DFT results

When Hf2 Nb1 Te2 [No. 139] is calculated with PBEsol+DMFT, the largest persistent d-electron local moment in the paramagnet is 0.100 Bohr magnetons, the maximum instantaneous local moment of a d shell is 1.730 Bohr magnetons and the QP mass enhancement is 1.060.
When MgHfRuPt [F-43m] is calculated with PBEsol+DMFT, the largest persistent d-electron local moment in the paramagnet is 0.022 Bohr magnetons, the maximum instantaneous local moment of a d shell is 1.377 Bohr magnetons and the QP mass enhancement is 1.041.
We ran PBEsol+DMFT on Nb1 P4 Ta2 W1 [No. 187] and found that its largest persistent d-electron local moment in the paramagnet is 0.000 Bohr magnetons, its maximum instantaneous local moment of a d shell is 1.713 Bohr magnetons and its QP mass enhancement is 1.020.
When Co4 Ni1 [No. 71] (+1.2% biaxial strain in the (100) plane) is calculated with PBEsol+DMFT, the largest persistent d-electron local moment in the paramagnet is 0.961 Bohr magnetons, the maximum instantaneous local moment of a d shell is 1.670 Bohr magnetons and the QP mass enhancement is 2.500.